Calculated properties

Formula, Symmetry, System, Functional, Remark, ΔE_sub [eV]
KIO3, R3c, "Cd substituting for K, 1 in 6", DFT-HSE06, -, 4.1
CoNi2Cu2Al5, P4mm, "In substituting for Al (next to 6 Al, 4 Co and 4 Cu), 1 out of 20", DFT-r2SCAN, -, 1.6
MoIr3, P6_3/mmc, "Rh substituting for Mo, 1 out of 6", DFT-r2SCAN, -, 1.7
CrB-type NiB, -, "Al substituting for Ni, 1 out of 12", MACE-MPA-0 (machine-learned potential), -, 1.1
chalcopyrite MgGeP2, -, "Be substituting for Mg, 1 out of 10", MACE-MPA-0 (machine-learned potential), -, 0.8
chalcopyrite MgSiAs2, I-42d, "In substituting for Si, 1 in 16", rMS-RPBEl, doubtful: it includes the strain energy of another functional's geometry, 0.9
Nb2C, P-3m1, "Na substituting for Nb, 1 out of 18", DFT-r2SCAN, -, 3.9
Zr2VS4Te2, -, "Bi substituting for Te (next to 2 V and 1 Zr) in a sheet, 1 in 6", DFT-PBEsol, doubtful, 0.9
RhNiAuIn, F-43m, "Cd substituting for Au, 1 in 8", DFT-HSE06, -, -0.5
La2Pd4AgSi3, P-4m2, "Cu substituting for Pd (site 2 of 3), 1 out of 16", r2SCAN+SOC, doubtful: it includes the strain energy of another functional's geometry, 1.0
ZrTi2SnS8, P3m1, "As substituting for S (site 2 of 8), 1 out of 24", SevenNet-l3i5+D3(BJ) (machine-learned potential), -, 2.2
Li4MoO5, P-1, "H substituting for O (site 2 of 5), 1 out of 20", DFT-HSE06, -, 3.6
Ga4AlN2P3, R3m, "Pb substituting for Ga (site 3 of 4), 1 out of 12", PET-OMat-S (machine-learned potential), -, 0.9
CaMg2Au2, I4/mmm, "Sr substituting for Ca, 1 out of 5", DFT-r2SCAN, -, -0.1
W, Pm-3n, "substitutional Sc impurity (12-fold site), 1 out of 32", PET-OMat-S (machine-learned potential), -, 1.0
A15 Ta3Au, Pm-3n, "Re substituting for Ta, 1 out of 24", r2SCAN-L, doubtful: it includes the strain energy of another functional's geometry, 0.0
rutile VO2, -, "H substituting for O, 1 out of 16", DFT-PBEsol, -, 3.4
InAl5As3Sb3, P3m1, "Ge substituting for Sb (site 3 of 3), 1 in 9", DFT-r2SCAN, doubtful, 0.6
InVO4-V, -, "Ag substituting for In, 1 out of 4", r2SCAN+rVV10, -, 5.6
β-Ga2O3, -, "Hf substituting for Ga (6-fold site), 1 out of 12", DFT (LDA), doubtful: it includes the strain energy of another functional's geometry, -3.0
CuSn2GaO4, C2/m, "S substituting for O (next to 1 Ga and 3 Sn), 1 out of 16", DFT (LDA), doubtful: it includes the strain energy of another functional's geometry, 3.9
cubic Laves phase Mg2Th, -, "La substituting for Th, 1 out of 8", DFT-PBEsol, -, -0.4
Sc8GeAs5, I-4, "P substituting for As (site 1 of 2), 1 out of 10", DFT (LDA), doubtful: it includes the strain energy of another functional's geometry, -0.3
InGa2Al3Sb6, Pm, "Zn substituting for Ga (site 1 of 2), 1 in 8", DFT-r2SCAN, doubtful, 0.4